First-principles data

Compound, Space group, System, Theory, Remark, net magnetic moment μ [μB/atom]
GdScO3, Pnma, "-3% uniaxial strain along [001], other dimensions held", DFT-r2SCAN, -, 1.4
VCa5O6, No. 12, +2% uniaxial strain along [010], AM05, not the ground state, 0.2
Ir2Cu2Ni, R-3m, on the lattice of Ir2Cu2Pd, HSE03, -, 0.2
AlCr, No. 221, -, HSEsol, not the ground state, 1.5
MoRb2F4Br2, No. 139, -, HISS, -, 0.2
PtCo2Nb, No. 225, -, DFT (LDA), -, 0.1
AuNi5, No. 123, -, DFT (LDA), -, 0.4
Ni2CoPt6Mg3, No. 12, -, GAM, doubtful: it relaxed to a cell whose proportions differ from the given one's by over 8%, 0.4